Calculated properties

Compound, Case, Theory, "Ru-Cl distance of the bond formed in the reaction, in the product geometry [Å]"
Si(100)-(2×1):Cl with one Cl per dimer atom, "reaction Ru(dmbd)(CO)3 → Ru(dmbd)(CO)2* + CO (Ru(dmbd)(CO)3 = tricarbonyl(2,3-dimethylbutadiene)ruthenium), 1.18 nm² surface unit cell", r²SCAN+rVV10, 2.71